{"formula": "diamond cubic Si", "sg": "Fd-3m", "case": "Pt on Si's site next to interstitial H, charge +1, Cs symmetry, atom: the defect's H, with 1 Pt and 1 Si as neighbours", "xc": "r2SCAN", "remark": "the structure may be metastable in r2SCAN; may depend on the cell's size and k-points", "valence angle ∠(Pt–H–Si) [degrees]": 89}